When LiRuF6 (P312) is calculated with LDA (remark: doubtful), the hole conductivity effective mass (directional harmonic mean) is 5.181 mₑ.
We ran GGA-PBEsol on BeS2Zn (Pmc21) and found that its hole conductivity effective mass (directional harmonic mean) is 0.574 mₑ, its isotropic shear modulus μ (Hill approximation) is 46.32 GPa, its Young's modulus (Voigt–Reuss–Hill average) is 118.0 GPa, its ν (Hill average) is 0.274 and its polycrystalline longitudinal sound velocity is 6.544 km s⁻¹.
We ran r²SCAN on HfNa2Rb2S4 (C222) and found that its hole conductivity effective mass (directional harmonic mean) is 1.744 mₑ.
We ran LDA on ordered Sn1.5GeSi0.5N4 (R3m) and found that its hole conductivity effective mass (directional harmonic mean) is 0.666 mₑ.
When LaNaSSe2Sr (Cmcm) is calculated with vdW-DF-C09, the hole conductivity effective mass (directional harmonic mean) is 0.870 mₑ.
We ran WC on ordered Cd0.8Zn0.2Se0.2Te0.8 (R3m) and found that its hole conductivity effective mass (directional harmonic mean) is 0.155 mₑ.
When BiHgKSr (F-43m) is calculated with LDA, the hole conductivity effective mass (directional harmonic mean) is 0.608 mₑ.
When BrClF4K6 (C2/m) is calculated with LDA (remark: doubtful), the hole conductivity effective mass (directional harmonic mean) is 1.583 mₑ.
We ran r2SCAN+rVV10 on BaCaS4 (P2/c) and found that its hole conductivity effective mass (directional harmonic mean) is 0.697 mₑ.
When AsAuCsRb (Ama2) is calculated with EV93, the hole conductivity effective mass (directional harmonic mean) is 1.686 mₑ.
We ran r²SCAN on PbSr2 (Fm-3m) and found that its hole conductivity effective mass (directional harmonic mean) is 0.541 mₑ.
When ZrSb2O6F2 (P-3m1) is calculated with vdW-DF-cx, the hole conductivity effective mass (directional harmonic mean) is 2.244 mₑ.
When BLaN2 (R-3m) is calculated with MS2 (remark: doubtful), the hole conductivity effective mass (directional harmonic mean) is 0.833 mₑ.
When PB3O6 (C2) is calculated with GGA-PBEsol, the hole conductivity effective mass (directional harmonic mean) is 5.019 mₑ.
We ran OFR2 on ordered Al0.5In0.25Ga0.25Te0.5Se0.25S0.25 (Cm) and found that its hole conductivity effective mass (directional harmonic mean) is 0.472 mₑ.
We ran LDA on Al2AsBP2 (P3m1) and found that its hole conductivity effective mass (directional harmonic mean) is 0.289 mₑ, its isotropic shear modulus μ (Hill approximation) is 56.39 GPa, its Young's modulus (Voigt–Reuss–Hill average) is 141.9 GPa, its elastic stiffness constant C11 is 173.4 GPa and its elastic stiffness constant C12 is 52.78 GPa.
We ran HSE on ordered Ge0.8Sn0.2Te (Immm) (remark: doubtful: the gap is so narrow that the bands may be inverted) and found that its hole conductivity effective mass (directional harmonic mean) is 0.029 mₑ.
We ran LDA on Hf2IrO8Ta (Cmm2) and found that its hole conductivity effective mass (directional harmonic mean) is 1.701 mₑ.
When ordered In0.25Al0.75P0.5Sb0.5 (Cmm2) is calculated with r²SCAN, the hole conductivity effective mass (directional harmonic mean) is 0.263 mₑ.
When lanthanum lutetium oxide (LaLuO3) (P-6m2) is calculated with TASK (remark: doubtful), the hole conductivity effective mass (directional harmonic mean) is 1.857 mₑ.
When GeIO6Sc (P312) is calculated with HISS (remark: doubtful), the hole conductivity effective mass (directional harmonic mean) is 0.597 mₑ.
We ran optB88-vdW on BaI6Sn2 (R-3m) and found that its hole conductivity effective mass (directional harmonic mean) is 1.769 mₑ.
When CaY2SnO6 (R3) is calculated with LMBJ (remark: doubtful), the hole conductivity effective mass (directional harmonic mean) is 3.040 mₑ.
When Rb2PdF2I2 (Pmm2) is calculated with AM05 (remark: doubtful), the hole conductivity effective mass (directional harmonic mean) is 1.317 mₑ.